CaY2ZrO6 (R3, rhombohedral) was studied in HSE06+BSE, where its exciton binding energy (lowest direct state) equals 1.089 eV, its lowest bright exciton energy equals 5.486 eV and its real part of the complex refractive index at 589 nm with excitonic effects equals 2.060.
XeF4 (I4/m) (+4.5% shear strain between [001] and [110]) was studied in HSE06+BSE, where its exciton binding energy (lowest direct state) equals 3.499 eV and its lowest bright exciton energy equals 3.576 eV.